First-principles data

Within PET-OMat-S (machine-learned potential), a neutral strontium-on-indium antisite (Sr_{In}) (site 1 of 5) in In₆IrSr (Pmma) (vs. pure elements, 32 atoms/cell) is found to have a defect formation enthalpy ΔHf of 0.6 eV.
The neutral gallium vacancy (Vac_{Ga}) in GaNiV (P6₃/mmc) (vs. pure elements, 36 atoms/cell) was studied in r2SCAN meta-GGA, where its defect formation enthalpy ΔHf equals 1.3 eV.
A neutral scandium-on-germanium antisite (Sc_{Ge}) in NiCoScGe₂ (I-4m2) (vs. pure elements, 25 atoms/cell) was studied in DFT (PBEsol), where its defect formation enthalpy ΔHf equals 1.8 eV.
The neutral gold vacancy (V_{Au}) in AuNb₂Ta₃ (P4/mmm) (vs. pure elements, 24 atoms/cell) was studied in MACE-MPA-0 (machine-learned potential), where its defect formation enthalpy ΔHf equals 2.3 eV.
The neutral tungsten vacancy (V_{W}) in WTa₆C₇ (C2/m) (vs. pure elements, 56 atoms/cell) was studied in HSE06 hybrid DFT (remark: doubtful: it includes the strain energy of another functional's geometry), where its defect formation enthalpy ΔHf equals 1.4 eV.
Within SCAN+rVV10, a neutral hydrogen interstitial defect (Hᵢ) in RhBa₂ (P-3m1) (27-atom simulation cell, Ba-rich chemical potentials) (remark: doubtful: it includes the strain energy of another functional's geometry) is found to have a defect formation enthalpy ΔHf of -0.9 eV.
The neutral copper vacancy (V_{Cu}) in Al₂CuMo₅ (P-4m2) (vs. pure elements, 32 atoms/cell) was studied in r2SCAN meta-GGA, where its defect formation enthalpy ΔHf equals 1.4 eV.
A neutral Si vacancy (site 1 of 4) in Sn5Ge3Si4 (P3m1) (36-atom cell, from the pure elements) was studied in HSE06 hybrid DFT (remark: doubtful: it includes the strain energy of another functional's geometry), where its defect formation enthalpy ΔHf equals 0.6 eV.
A neutral Sb-on-In antisite in InAlPSb (Pmc21) (32-atom cell, from the pure elements) was studied in HSE06 hybrid DFT (remark: doubtful: it includes the strain energy of another functional's geometry), where its defect formation enthalpy ΔHf equals 1.8 eV.
A neutral selenium-on-indium antisite (Se_{In}) in a sheet of InSbSSe₂ (vs. pure elements, 35 atoms/cell) was studied in HSE06 hybrid DFT (remark: doubtful: it includes the strain energy of another functional's geometry), where its defect formation enthalpy ΔHf equals 2.4 eV.
Within PET-MAD-S 1.6 (machine-learned potential), a neutral tin-on-silver antisite (Sn_{Ag}) (4-fold site) in Sn₄CuAg₃La₂ (P-4m2) (vs. pure elements, 30 atoms/cell) is found to have a defect formation enthalpy ΔHf of 0.6 eV.
A neutral Cs vacancy (next to 3 As and 9 Cs) in Cs3As (P63cm) (24-atom cell, Cs-rich) was studied in DFT (PBEsol), where its defect formation enthalpy ΔHf equals 0.9 eV.
Within MS1, a neutral oxygen interstitial defect (Oᵢ) in Co₄WNb (P-3m1) (vs. pure elements, 36 atoms/cell) (remark: doubtful: it includes the strain energy of another functional's geometry) is found to have a defect formation enthalpy ΔHf of -1.2 eV.
The neutral tellurium vacancy (V_{Te}) (site 6 of 8) in SnGeTe₂ (Cm) (vs. pure elements, 48 atoms/cell) was studied in r2SCAN meta-GGA, where its defect formation enthalpy ΔHf equals 2.4 eV.
The neutral gallium vacancy (V_{Ga}) (site 1 of 2) in Ga₂MnS₃Te (P1) (vs. pure elements, 35 atoms/cell) was studied in HSE06 hybrid DFT (remark: doubtful: it includes the strain energy of another functional's geometry), where its defect formation enthalpy ΔHf equals 3.6 eV.
A neutral Pt vacancy in IrPt2Zn (Cmmm) (32-atom cell, from the pure elements) was studied in DFT (PBEsol), where its defect formation enthalpy ΔHf equals 2.0 eV.
The neutral silver vacancy (V_{Ag}) (14-fold site) in Ag₃Sc₃Mg₂ (C2/m) (vs. pure elements, 32 atoms/cell) was studied in r2SCAN meta-GGA, where its defect formation enthalpy ΔHf equals 1.4 eV.
Within HSE06 hybrid DFT, a neutral zirconium-on-magnesium antisite (Zr_{Mg}) in Ti₂Zr₃Mg (P4/mmm) (vs. pure elements, 24 atoms/cell) (remark: doubtful: it includes the strain energy of another functional's geometry) is found to have a defect formation enthalpy ΔHf of 1.0 eV.
Within DFT (PBEsol), the neutral nickel vacancy (V_{Ni}) in Zn₅Ag₂Ni (I4/mmm) (vs. pure elements, 32 atoms/cell) is found to have a defect formation enthalpy ΔHf of 0.9 eV.
Within DFT (PBEsol), a neutral carbon interstitial defect (Cᵢ) in Al₉CuAgPt (P4mm) (vs. pure elements, 48 atoms/cell) (remark: doubtful) is found to have a defect formation enthalpy ΔHf of 1.3 eV.
Within r2SCAN meta-GGA, a neutral Ir-on-Rh antisite in BaIrRhP2 (I-4m2) (25-atom cell, from the pure elements) is found to have a defect formation enthalpy ΔHf of 0.3 eV.
A neutral hydrogen interstitial defect (Hᵢ) in AuAsTe (P-1) (vs. pure elements, 30 atoms/cell) was studied in DFT (PBEsol), where its defect formation enthalpy ΔHf equals 0.4 eV.
Within WC, a neutral As vacancy in Al5P3As2 (C2) (30-atom cell, from the pure elements) (remark: doubtful: it includes the strain energy of another functional's geometry) is found to have a defect formation enthalpy ΔHf of 4.0 eV.
Within r2SCAN meta-GGA, a neutral native scandium interstitial (Scᵢ) in VScF₆ (Fm-3m) (vs. pure elements, 32 atoms/cell) (remark: doubtful: the run may have ended in a false, metastable or unconverged electronic or spin state) is found to have a defect formation enthalpy ΔHf of -2.7 eV.